Computed values

| Crystal | Space group | System | Theory | Remark | Result |
|---|---|---|---|---|---|
| rhombohedral In3GaO6 | R3 | indium-site zinc (site 1 of 3), 1 in 12 | PBEsol | doubtful | total magnetic moment per cell 1 μB |
| monoclinic Si2GeN4 | P2_1/m | neutral nitrogen monovacancy (site 2 of 4), 28-atom cell | HSE06 | doubtful | total magnetic moment per cell 0.004 μB; largest local magnetic moment (spin contribution) 0.001 μB |
| rhombohedral Sc4InN5 | R-3m | scandium-site calcium (site 2 of 2), 25% Ca | PBE | doubtful | total magnetic moment per cell 0.480 μB; largest local magnetic moment (spin contribution) 0.251 μB |
| Li2GeO3 | Cmc21 | F substituting for O (4-fold site), 1 in 18 | r2SCAN+D3(BJ) | - | total magnetic moment per cell 1 μB; largest local magnetic moment (spin contribution) 0.137 μB |
| trigonal HfSnS3Se | P3m1 | hafnium-site niobium, 1 in 4 | r2SCAN+rVV10 | doubtful | total magnetic moment per cell 0.500 μB; largest local magnetic moment (spin contribution) 0.410 μB |
| monoclinic MgBe3O4 | Cm | neutral beryllium monovacancy (site 1 of 3), 32-atom cell | LDA | - | total magnetic moment per cell 2 μB; largest local magnetic moment (spin contribution) 0.312 μB |
| trigonal CdZn3O4 | P3m1 | neutral zinc monovacancy (site 3 of 3), 32-atom cell | PBE | doubtful: the moment doesn't fit the electron count, so bands are partly filled on this k-mesh | total magnetic moment per cell 1.76 μB; largest local magnetic moment (spin contribution) 0.277 μB |
| WS2 | - | sulfur-site bromine in a sheet, 1 in 24 | PBE | doubtful: the moment doesn't fit the electron count, so bands are partly filled on this k-mesh | total magnetic moment per cell 0.556 μB; largest local magnetic moment (spin contribution) 0.101 μB |